Computed values

binary-encounter-Bethe (BEB) theory on Hartree-Fock orbitals with an ωB97M-V threshold run on gaseous Al(EtCp), name: (ethylcyclopentadienyl)aluminium (remark: not checked against measurements) finished: peak total electron-impact ionization cross section = 19.2 Å², electron energy at the peak of the ionization cross section = 67 eV